First-principles data

wolframite InTaO4 (space group P2/c) (+6.75% shear strain between [100] and [010]) was studied in PBEsol, where its static dielectric constant κ equals 18.2.
GaAl₅N₆ (space group P31m) was studied in LAK (remark: doubtful: it includes the strain energy of another functional's geometry), where its formation enthalpy equals -1.46 eV atom⁻¹.
Within HSE06, ordered Al₀.₂₅Ga₀.₇₅Te (space group Pm3̄m) is found to have a DOS near EF (about ±0.4 eV) of 0.355 states/eV per atom.
Measurements on Bi2Se3 (tetradymite, R-3m) find a density of 7.51 g/cm³. Within r²SCAN+D3(BJ), bismuth selenide (Bi₂Se₃) (space group C2/m) is found to have a lattice parameter a of 7.175 angstrom, a b of 4.142 angstrom, a cell length c of 10.06 angstrom, a mass density of 7.492 g/cc, an average nearest-neighbor distance ⟨dNN⟩ of 2.895 angstrom and an average nearest-neighbor distance around Bi (CN = 6) of 2.962 angstrom.